buckled-dimer p(2×2) phase of the pristine Si(100) surface, etch step CF3I(g) → CF3 (on 1 Si) + I (on 1 Si) (CF3I breaking its C-I bond), 1.18 nm² slab model / rev-vdW-DF2//r²SCAN+rVV10 (remark: not checked against measurements) / E_ads of the reactant (negative if bound): -0.73 eV / reaction energy from separated reactants to product: -2.98 eV / E_product,min − E_reactants for the same dissociation, product bonding not necessarily as written: -3.33 eV
breaking of the Ga-N bond in a cluster model of GaN, Ga(NH₂)₂(NH₃)-NHGa(NH₂)₂(NH₃), on reaction with F⁻ in the aqueous phase, extra explicit waters: 3, etchant: 1 M, path: new group binds to the metal first / PBE0-D3(BJ)/SMD//B3LYP-D4 (remark: this method missed its lab check; includes the metal's uptake of water; the metal may hold too few waters; forms with a further bridge, which can be much lower, were left out) / relative Gibbs energy of the pre-reactive complex (25 °C, separated reactants as zero): -33.0 kJ mol⁻¹ / relative Gibbs energy of TS1 (Ga-F formation, 25 °C, separated reactants taken as zero): 17.7 kJ mol⁻¹ / G_rel of the intermediate after coordination of a new non-water ligand to the metal and before bond cleavage (25 °C, reference: separated reactants): 3.2 kJ mol⁻¹ / free energy of the second transition state (Ga–N bond breaking) relative to the isolated reactants at 25 °C: 27.1 kJ mol⁻¹ / Gibbs free energy of the product complex relative to the separated reactants at 25 °C: -10.0 kJ mol⁻¹
non-crystalline In-Ga oxide of metal composition In:Ga = 1:2, O atom (bonded to 1 In and 2 Ga; 3.96 Å from the defect) at an O vacancy holding one H (charge +1; as H on metal; the missing O was bonded to 2 In and 2 Ga; nearest metals Ga at 1.9 Å, In at 2.1 Å, In at 2.3 Å, Ga at 2.5 Å and Ga at 3.7 Å) / DFT (r2SCAN) (remark: not checked against measurements; a learned potential made the glass; the structure isn't a minimum in HSE06; without the cell's charged background, about 0.2 eV higher per unit of positive charge; with the core hole its sign may differ) / O 1s XPS binding energy shift (initial-state approximation) referenced to the mean of all O sites in the defect-free film: 0.05 eV / initial-state contribution to the O 1s binding energy shift, referenced to the same atom with no defect present: 0.43 eV
strontium and niobium co-doped ZrO₂, antipolar orthorhombic phase (Pbca), at 3.12% and 6.25% of cation sites, respectively, unstressed, disorder represented by a single Zr₂₉Nb₂SrO₆₄ quasirandom cell / r²SCAN+rVV10 (remark: not checked against measurements) / theoretical VBM–CBM gap (counting any defect levels): 3.53 eV
wurtzite aluminum nitride, palladium at the aluminum position (Pd_Al), charge +2, spin 1/2, about Cs symmetry, nucleus: Pd with 4 N at 1.96 to 2.00 Å, part of the defect and with the most spin / r²SCAN on HSE06 geometries / Voronoi spin population of the atom: 0.354 electrons
amorphous In-Ga-Zn oxide (In:Ga:Zn = 1:2:1), O vacancy holding one H (charge 0; as H on metal; the missing O was bonded to 1 In and 2 Ga; nearest metals Ga at 1.8 Å, Ga at 2.3 Å, Ga at 3.1 Å, In at 3.4 Å and Ga at 3.5 Å) / DFT (r2SCAN) (remark: not checked against measurements; a learned potential made the glass; this form is never the stable one in HSE06) / root-mean-square width of the entire electron spin resonance spectrum arising from indium, gallium and hydrogen hyperfine interactions: 161.3 mT / standard deviation σ of the entire In, Ga and H hyperfine pattern in ESR after removing the nucleus with the largest contribution: 6.0 mT / spin participation ratio (as a fraction of a cell of about 170 atoms): 0.017
bilayer of H-WSeTe (Se-W-Te from the bottom) in AbA BaB stacking, atomic planes listed from the bottom, A/B/C for anions and a/b/c for cations / r²SCAN+rVV10 / interlayer spacing d (between the facing atomic planes): 3.396 Å / interlayer shear mode of rigid layers: 14.6 cm-1 / LB mode frequency (rigid-layer approximation): 24.3 cm-1
Si₀.₅Ge₀.₅(100)-(2×1) with one H per dimer atom, etch step Cl2(g) → Cl (on a further Ge) + Cl (on a further Si), with the surface's Si-Ge parted (the first reaction of Cl2 near the Si-Ge dimer bond of (*Ge)2(*GeH)SiH), near the site: one Ge atom starts bonded to H at 1.54, Si at 2.40, Si at 2.41, Si at 2.44 Å, 1.22 nm² cell / transition-state theory on r²SCAN+rVV10 (remark: this method missed its lab check on barriers; another bond may react more easily; one random arrangement of the alloy) / log10(rate/s⁻¹) per free site, from the gas at 1 Torr and 25 °C: 1.0 / log10(rate/s⁻¹) per free site, from the gas at 1 Torr and 250 °C: 1.6 / log10(rate/s⁻¹) per free site, from the gas at 1 Torr and 600 °C: 2.1 / log10 of the unimolecular rate constant in s⁻¹ at 25 °C, adsorbed state to transition state: 7.1 / log10 of the unimolecular rate constant in s⁻¹ at 250 °C, adsorbed state to transition state: 9.2 / log10 of the unimolecular rate constant in s⁻¹ at 600 °C, adsorbed state to transition state: 10.3